## CaRhGa3 [I4mm]
PET-OMat-S (machine-learned potential) results
formation enthalpy: -0.52 eV per atom

## Ta₂NbWIr [Fmm2, #42]
HSE06 results
calculated energy gap: 0.00 eV

## Y₃Pt₈Cu [Cm, #8], neutral Pt vacancy defect (site 3 of 4), 36-atom cell, from the pure elements
HSE06 results
remark: doubtful: it includes the strain energy of another functional's geometry
formation energy: 2.30 eV

## TiSn₂TaSe₃S₅ [Pm, #6]
SOGGA results
DOS near EF (about ±0.4 eV): 0.287 states/eV per atom